Simulation summary

polar o-phase (Pca21) HfO2 (001) film with 6 layers of metal ions and vacuum on both sides, c as polar axis, both surfaces NH-substituted (2 NH for 2 O per 26 Å² on each), P+ and P− faces as cut by LDA on r²SCAN+rVV10 geometries (remark: not checked against measurements; the film left that phase as it relaxed, and what it became depends on the search; sensitive to the arrangement of H) → vacuum level at the polarization's positive face minus that at its negative face 0.00 eV
a free-standing (001) film of 6 cation layers cut from polar orthorhombic (Pca21) ZrO2, polar axis c, with 2 × (O replaced by NH) on each face per 27 Å² cell, faces named by its polarization as cut by r²SCAN on r²SCAN+rVV10 geometries (remark: not checked against measurements; the film left that phase as it relaxed, and what it became depends on the search; sensitive to the arrangement of H) → vacuum level at the polarization's positive face minus that at its negative face 0.00 eV
polar o-phase (Pca21) Hf0.5Zr0.5O2 (011) film with 8 layers of metal ions and vacuum on both sides, P ∥ c, alternating Hf/Zr planes, 2 H2O(ads)/37 Å² on each face by r²SCAN+rVV10 (remark: not checked against measurements; it may have no barrier to the lower form; sensitive to the arrangement of H; only metastable) → vacuum level at the polarization's positive face minus that at its negative face -2.14 eV